Computed values

DFT-r2SCAN gives a defect pair of a substitutional phosphorus impurity at the silicon site and a silicon-site vacancy in α-quartz silicon dioxide (in its lowest form at each charge) (remark: the supercell may bias an open shell's anisotropy; depends on the cell's size; not checked against measurements) a biaxial strain coefficient of the formation energy, (001) plane, tensile strain positive, charge state q = 0 of -57 meV/%, a lowest slope of formation energy vs. tensile strain among defect orientations, uniaxial stress along [100], charge 0 of -97 meV/% and a dE_f/dε for uniaxial stress ∥ [100] (ε > 0 in tension, q = 0, max. over orientations) of 49 meV/%.

DFT-r2SCAN predicts that C-doped BAs (F-43m, 3.12% of B sites substituted, 1.1×10²¹ cm⁻³) (periodic array of neutral dopants, at the undoped r2SCAN lattice, no spin-orbit coupling) (remark: the same calculation in HSE06 missed its lab check) has an electron effective mass from the plasma frequency (undoped host, rigid bands, same n) of 0.373 m₀ and a bare plasma frequency ωp of the pristine host under rigid-band n-type doping to the same carrier density of 2.06 eV.

DFT-HSE06 predicts that an interstitial H atom near the interface of an Al2O3 layer on Si(001) (6.3 Å into the amorphous Al2O3 from interface 1, the upper (001) face of Si against Al2O3, bonded to 1 O at charge +1, bonded to 2 Al at charge -1, Fermi level at the VBM of Si, against H2 molecules) (remark: one site in one model; includes a wider rearrangement of the stack; not converged with the cell's size; not checked against measurements) has a ΔEf, charge state +1 of -0.77 eV.

r2SCAN on HSE06 geometries predicts that a defect pair of a substitutional lutetium impurity at the hafnium site and a substitutional lutetium impurity at the hafnium site in monoclinic hafnium dioxide (charge -1, spin 1/2, about C1 symmetry, nucleus: O with 2 Hf at 2.00 to 2.12 Å and 1 Lu at 2.15 Å, 2.85 Å from the atom with the most spin) (remark: this charge is never the stable one) has a nuclear quadrupole coupling constant of ¹⁷O of -1.27 MHz and a Voronoi atomic spin population ρ of 0.050 electrons.

HSE06-D3(BJ)//r2SCAN+rVV10 predicts that the reaction Sc(HCOO)2* + F* + HCOOH(g) → Sc(HCOO)3* + HF(g) at a top Sc atom (originally bonded to 6 F) on ScF3(100) surface at a six-coordinate site (1.62 nm² cell) (remark: not checked against measurements; a state may be metastable) has a reaction energy of the ligand's uptake of 0.12 eV.

DFT-PBEsol gives m-Hf0.5Zr0.5O2 (space group P21/c) with substitutional Sc at 3.12% of cation sites and H at 1.56% of anion sites (stress-free, one quasi-random Zr16Hf15ScO63H cell) an orientationally averaged static dielectric constant, clamped cell of 19.2, a smallest principal component of the clamped static dielectric tensor of 15.8, an intermediate principal static dielectric constant (strain-clamped) of 19.9 and a largest principal low-frequency dielectric constant, clamped (fixed strain) of 21.7.

HSE06 on r2SCAN geometries predicts that an O atom (of a hydroxyl; neighbours Ga at 1.91 Å (which has 4 O), Zn at 1.96 Å (3 O), Zn at 2.18 Å (5 O); H at 1.008 Å; 1.01 Å from the defect) at an O vacancy holding two H (charge +2; as one H on metal and a hydroxyl; the missing O was bonded to 1 Ga and 3 Zn; nearest metals Zn at 1.7 Å, Zn at 2.0 Å, Zn at 2.9 Å, Ga at 3.0 Å and Zn at 3.1 Å) in amorphous Ga-Zn oxide (Ga:Zn = 1:2) (remark: such values missed their lab check; a learned potential made the glass; includes a lasting rearrangement of the glass) has a ¹⁷O C_Q of 4.55 MHz and a quadrupole asymmetry parameter η of 0.68.

DD-PBE0 on r2SCAN geometries predicts that an interstitial W impurity in carbon-doped silicon oxide (SiCOH) with 2 CH3 per 3 Si (charge +1, mean over cells) (remark: not checked against measurements; the glass is a bond-switching model; a saddle is unconfirmed; a lower path may be missing) has an energy barrier to migrate 10 Å from the most stable site of 3.33 eV.

RPBE//rev-vdW-DF2 gives adsorbed OOH on Ru(0001) with preadsorbed CO at 9.8 per nm² (1.02 nm² cell) (remark: the same calculation in rev-vdW-DF2 missed its lab check on clean surfaces; an adsorbed state may be short-lived) a formation energy (reference species: H2O(g), H2(g)) of 3.59 eV.

PBEsol on r2SCAN geometries gives an interstitial Ag atom in amorphous SiOC with 9% C and no H (charge +1, Fermi level at mid-gap, mean over cells' lowest sites) (remark: not checked against measurements; the glass is a bond-switching model) a heat of solution relative to bulk Ag of 2.03 eV and a solution energy with a gas-phase Ag atom as reference of -1.05 eV.

rev-vdW-DF2 gives the reaction Ni(EtCp)2* → Ni(EtCp)* + (EtCp)* on Al/Ni-terminated NiAl(110) precovered with 1.8 CH3CH(CH2)CH3 per nm² (1.64 nm² cell) (remark: this method missed its lab check on clean surfaces' barriers; DFT didn't follow the whole path) an ETS − EIS, with the adsorbed reactant as initial state of 0.99 eV and a transition-state level on the energy profile, with the gas-phase reactant as zero of -0.21 eV.

r2SCAN+rVV10 gives a cubic MgO (100) slab model (rock salt, Fm-3m, 7 cation layers, no substrate) (3×3 cell, bare, doped with 1 Be for Mg per 79 Å² cell, dopants in the second cation layer) (remark: not checked against measurements) a mean change on doping in the bond vectors of cation layer 7, counted from the face near the dopants of 0.00 Å.

rev-vdW-DF2 predicts that the decomposition of Al(CH3)3* to Al(CH3)2* + CH3* on Cl-covered Al/Ir-terminated IrAl(110) at 7.8 Cl/nm² (1.02 nm² cell) (remark: this method missed its lab check on clean surfaces' barriers; the layer rearranges into a higher form than its reference, and a lower one may exist; any barrier to entering the layer is left out; only an estimate, as no saddle converged) has a transition-state level on the energy profile, with the gas-phase reactant as zero of -0.51 eV.

r2SCAN+rVV10 predicts that wurtzite AlN with Ca on 8.33% of the cation sites and Hf on 8.33% of the cation sites ((0001) film at -2% biaxial strain, one quasi-random Al40Ca4Hf4N48 cell, lowest unconstrained path found for polarization reversal in 48 formula units) (remark: not checked against measurements) has a transition-state energy for polarization switching, relative to the initial polar state of 80.6 meV per formula unit.

r2SCAN on HSE06 geometries gives a defect pair of a substitutional lithium impurity at the magnesium site and a substitutional scandium impurity at the magnesium site in cubic magnesia (Fm-3m, no. 225) (charge +1, spin 1/2, about Cs symmetry, nucleus: Sc with 6 O at 2.06 to 2.13 Å, part of the defect, 3.6 Å from the atom with the most spin) (remark: not checked against measurements; HSE06, which gave the structure, may spread the hole too far) an e²qQ/h of ⁴⁵Sc of 2.94 MHz.

a mean-field microkinetic model on rev-vdW-DF2 (worse than guessing on published processes) gives thermal ALD of TiAl on the Al-terminated (110) face of γ-TiAl with TiF4 in the first half-cycle and Al(CH3)3 in the second (doses: 10 Pa for 2 s then 100 Pa for 10 s, with 5 s purges) (remark: this model missed its lab check; saturation is unsure, as dense layers rebuild the surface; no growth of TiAl, with solid TiC favoured; that may be false, as this functional puts deposition too far uphill) a net Al deposition per ALD cycle at 100 °C of -0.021 atoms/nm² and a net Ti deposition per ALD cycle at 100 °C of 0.018 atoms/nm².

HSE06 on r2SCAN+rVV10 geometries gives Hf0.5Zr0.5O2 (polar orthorhombic Pca2₁) doped with Er on 6.25% of the cation sublattice and charge-balanced by vacancies on 1.56% of O sites (clamped to the polar phase's (001) plane at 0% biaxial strain, in its own lowest orientation, one quasi-random Hf15Zr15Er2O63 cell) (remark: not checked against measurements; 4f levels left out) a calculated electronic band gap (counting any defect levels) of 4.90 eV.

transition-state theory on RPBE gives a single Pt adatom on 1.5% biaxially tensile-strained Ni(111) (remark: not checked against measurements; the adatom is metastable, as it's lower once it enters or rearranges the surface; only a scale, as the barrier is under 3 kT) a hop frequency per pathway in the easiest direction at 100 °C of 1.1e+11 s⁻¹, a hop frequency per pathway in the easiest direction at 250 °C of 2.3e+11 s⁻¹ and a hop frequency per pathway in the easiest direction at 400 °C of 3.5e+11 s⁻¹.

r2SCAN+rVV10 predicts that Rh(111)-supported Sn5 cluster (lowest form found, unreacted with the surface) (remark: this method missed its lab check; the program warned about an electronic state; the slab's magnetism may be an artefact) has an island binding energy per atom with respect to well-separated adatoms (> 0 if bound) of 0.09 eV, an E_detach (one atom to an isolated adatom) of 0.10 eV, a binding energy per atom relative to free atoms (positive = bound) of 5.01 eV and a fragmentation energy, N → 3 + 2 atoms, both fragments adsorbed of 0.11 eV.

PBEsol on r2SCAN geometries predicts that interstitial F (1.7 Å into the amorphous HfO2 from the electrode's outer plane; nearest its centre are F at 0.0 Å, Ti at 2.0 Å and Hf at 2.1 Å) in a stack of TiN(001)/a-HfO2/TiN(001) stack (remark: atoms' shifts narrowly missed their lab check; one small model of the interface; the stack has a lower, rebuilt form; includes a wider rearrangement of the stack; atoms move off their sites) has an initial-state contribution to the defect-induced O 1s binding-energy shift of an atom 3.2 Å from the defect's center of 0.23 eV, a defect-induced ΔEB(O 1s) (initial state, one atom 3.6 Å from the defect center, lower of 2 distinct values there) of -0.10 eV and a mean initial-state O 1s core-electron binding energy shift (ΔCEBE) induced by the defect on 2 atoms lying 3.6 Å from its centre, the higher in value of 2 classes at that radius of 0.14 eV.

r2SCAN+rVV10 gives an I atom (bonded to 3 Cu of the surface; one of 3 alike) of reacted InI3 (split into In (on Cu) and 3 × I (on Cu)) on bare Cu(111) (coverage 1.14 per nm²) (remark: other products may be lower) a length of the shortest bond from iodine to surface copper of 2.69 Å, a max. I-Cu bond length (adsorbate-substrate) of 2.70 Å and a height relative to the topmost heavy atom of the surface before adsorption of 2.3 Å.

DFT-HSE06 predicts that the O-for-N substitution at a threefold N bonded to two Si and one Ga, close to the interface between Si3N4 and the polar faces of Al0.25Ga0.75N (1.4 Å into the amorphous Si3N4 from interface 1, the metal face, (0001), of Al0.25Ga0.75N against Si3N4) (remark: one site in one model; the defect moves or rebonds away from this site; this method missed its lab check) has a Fermi-contact term A_iso for N-14, atom of highest spin density, q = +1 of 30.7 MHz.

DFT-r2SCAN gives an O atom (neighbours Zn at 1.87 Å (which has 4 O), In at 2.08 Å (5 O), In at 2.12 Å (5 O); 2.62 Å from the defect) at an O vacancy holding one H (charge -1; as H on metal; the missing O was bonded to 3 In and 1 Zn; nearest metals In at 2.0 Å, In at 2.0 Å, Zn at 2.3 Å, In at 2.5 Å and In at 3.7 Å) in amorphous In-Ga-Zn oxide (In:Ga:Zn = 5:1:3) (remark: such values missed their lab check; a learned potential made the glass; it may ionize in a larger cell; metals trap two of the electrons, and in HSE06 such forms are almost never as stable as charge +1) a ¹⁷O C_Q of 2.93 MHz and a quadrupole asymmetry parameter η of 0.62.

r2SCAN+rVV10 gives the reaction PH3(g) + Cl* → PH2* + HCl(g) (exchange with a surface group; the molecule's H atom bonds to the surface group's Cl atom, and the rest of the molecule stays on the surface) at a surface Ga atom on otherwise clean GaAs(001)-c(4×4)α (a neighbouring As bears H, the dimer is the middle one of its block, 1.28 nm² cell) (remark: not checked against measurements; includes a rearrangement after desorption) a desorption energy of the gaseous product of -0.13 eV.